First-principles data

formula & space group & system & functional & shortest P-W interatomic distance [angstrom] & d(P–V_W) with the vacancy at the nearest ideal W site [angstrom] \\
\hline
cubic wolfram & Pm-3n & P at a vacancy trap site, minimum-energy V_W site, P neighbors: 10 W & r²SCAN & 2.45 & 0.50 \\